Computed values

harmonic transition-state theory on rev-vdW-DF2 predicts that the loss of one O atom from adsorbed CH3CO to the Ru(10-11) surface, leaving CH3C* and O* (remark: this method missed its lab check on barriers) has a log₁₀ of the forward rate constant k_f (s⁻¹) at 200 °C of 7.7, a log₁₀ of the forward rate constant k_f (s⁻¹) at 300 °C of 8.6, a log₁₀ of the forward rate constant k_f (s⁻¹) at 400 °C of 9.3 and a base-10 logarithm of the per-site reverse rate constant in s⁻¹ at 300 °C and unit coverages of -2.5.
harmonic transition-state theory on rev-vdW-DF2 gives the Rh(CH2CHCH2)(CO)2 + O → Rh(CO)2 + CH2CH(CH2)O reaction with all species adsorbed on Rh(211) (remark: this method missed its lab check on barriers; a lower path, on which other bonds change too, may exist) a lg(k_f/s⁻¹) at 200 °C, site-normalised, unit coverages of -12.8, a lg(k_f/s⁻¹) at 300 °C, site-normalised, unit coverages of -8.4, a lg(k_f/s⁻¹) at 400 °C, site-normalised, unit coverages of -5.3 and a base-10 logarithm of the per-site reverse rate constant in s⁻¹ at 300 °C and unit coverages of 1.6.
harmonic transition-state theory on optB88-vdW//rev-vdW-DF2 gives the reaction MoBr4* → MoBr3* + Br* on Mo(110) (remark: the same calculation in rev-vdW-DF2 missed its lab check on barriers; the path may rise further; it probably has a faster way to split; only an estimate, as no saddle converged; a reactant or product has no intact minimum; further bonds break past the saddle) a log₁₀ of the forward rate constant k_f (s⁻¹) at 200 °C of 12.1, a log₁₀ of the forward rate constant k_f (s⁻¹) at 300 °C of 12.1, a log₁₀ of the forward rate constant k_f (s⁻¹) at 400 °C of 12.1 and a base-10 logarithm of the reactive sticking coefficient at 300 °C of 0.0.